First-principles data

Calculations on a Fe-for-Hf substitution (FeHf) in monoclinic hafnium oxide (q = -2, S = 4/2, n_def = 1×10²⁰ cm⁻³, without phonon–carrier scattering, orientational average) with r2SCAN + T-matrix and Boltzmann transport (remark: this method missed its lab check on dopants that give free carriers; the defect's scattering is probably a little low; leaves out scattering by the defect's spin or reorientation; the host's anharmonic force constants fit less well than usual) yield a lattice thermal conductivity at 200 K of 16.8 W/(m K), a lattice thermal conductivity at 400 K of 8.53 W/(m K) and a lattice thermal conductivity at 600 K of 5.91 W/(m K).

Calculations on an interstitial Pt atom (Pt(i)) in 4H-silicon carbide (space group P63mc, #186) (4H structure with 1e20 cm⁻³ charge-neutral defects, mean over crystal directions) with PBEsol (partly with r2SCAN force constants) + T-matrix and Boltzmann transport (remark: the same calculation in r2SCAN missed its lab check; from a small supercell, whose images affect the defect strongly) yield a lattice thermal conductivity at 200 K of 119 W/(m K), a lattice thermal conductivity at 400 K of 76.6 W/(m K) and a lattice thermal conductivity at 600 K of 59.7 W/(m K).